low-density amorphous InGaZnO₄ (4.75 g/cm³), In atom (neighbours O at 2.07, 2.11, 2.11, 2.18 and 2.27 Å; nearest metal Zn at 3.28 Å; 3.51 Å from the defect) at an O vacancy holding one H (charge 0; as H on metal; the missing O was bonded to 1 In and 3 Zn; nearest metals Zn at 1.8 Å, Zn at 1.9 Å, In at 2.1 Å, Zn at 2.3 Å and Zn at 3.4 Å)
functional: DFT-r2SCAN
remark: a learned potential made the glass; this form is never the stable one in HSE06
net s spin on the atom (in its PAW sphere): 0.002 electrons
net p spin on the atom (in its PAW sphere): 0.000 electrons
net d spin on the atom (in its PAW sphere): 0.000 electrons